{"formula": "CuAl₂ intermetallic", "sg": "I4/mcm", "case": "randomly distributed substitutional Ar on Al sites, concentration 9% on the aluminum sublattice, 6.2 per 100 sites overall", "xc": "r²SCAN on PBEsol geometries", "remark": "the lattice partly rebuilt itself on relaxing; a cell changed shape, which a film might not allow; not fully relaxed", "rough share of the projected density of states at the Fermi level (on Cu) [%]": 55, "rough share of the projected density of states at the Fermi level (on Al) [%]": 42, "rough share of the projected density of states at the Fermi level (on Ar) [%]": 3}
{"formula": "Al3Sc", "sg": "Pm-3m", "case": "randomly placed Ru atoms on Al sites, 5.8 per 100 lattice sites, or 8% of the Al sites", "xc": "r²SCAN on PBEsol geometries", "rough share of the projected density of states at the Fermi level (on Sc) [%]": 50, "rough share of the projected density of states at the Fermi level (on Al) [%]": 21, "rough share of the projected density of states at the Fermi level (on Ru) [%]": 29}
{"formula": "non-crystalline Ru₃₆Al₅₄N₁₀", "case": "formed by rapid cooling of the melt", "xc": "r²SCAN on PBEsol geometries", "remark": "a learned potential made the glass", "rough share of the projected density of states at the Fermi level (on Ru) [%]": 92, "rough share of the projected density of states at the Fermi level (on Al) [%]": 6, "rough share of the projected density of states at the Fermi level (on N) [%]": 2}
{"formula": "hafnium nitride (HfN)", "sg": "Fm3̄m", "case": "randomly distributed substitutional F on N sites, concentration 6% on the nitrogen sublattice, 2.9 per 100 sites overall", "xc": "r²SCAN on PBEsol geometries", "rough share of the projected density of states at the Fermi level (on Hf) [%]": 84, "rough share of the projected density of states at the Fermi level (on N) [%]": 15, "rough share of the projected density of states at the Fermi level (on F) [%]": 1}